With DFT-LDA, we obtain for an isolated sheet of GaS (space group No. 12) (layer count 1) a harmonic average of the effective mass of holes over crystal directions of 1.020 m0.

With PET-OMat-S (machine-learned potential), we obtain for HfTi2C2N (space group No. 156) a minimum optical phonon frequency ω_min at the Γ point (imaginary modes negative) of 134.3 cm⁻¹.

With HSE06 hybrid DFT, we obtain for Ge_Si (next to 4 Ni, 2 Rh and 4 Si) in RhNiSi2 (space group No. 99) (1/16 substitution) a ΔE_sub of 0.6 eV.

With WC, we obtain for Ca2MgS3 (space group No. 71) (remark: doubtful) a CBM effective mass of 0.40 m0.

With MVS, we obtain for neutral N_i in V2Pd (space group No. 129) (24-atom supercell) a density of states N(E) averaged over approximately E_F ± 0.4 eV of 0.773 states/eV per atom.

Calculations on Pt_Ni in Sc2MnNi2 (space group No. 12) (1/12 substitution) with PET-OMat-S (machine-learned potential) yield a ΔE_sub of -1.2 eV.

Calculations on Cd_La in La2W3O12 (space group No. 15) (1/4 substitution) with revTPSS yield a calculated widest gap in the density of states around E_F of 3.012 eV and a calculated HOMO-LUMO energy gap ΔE_HL of 0.974 eV.

With rev-vdW-DF2, we obtain for Br substituting for S (site 2 of 2) in Hf3TiS4Se4 (space group P-3m1) (1 in 12) (remark: doubtful: it includes the strain energy of another functional's geometry) a ΔE_sub of 0.4 eV.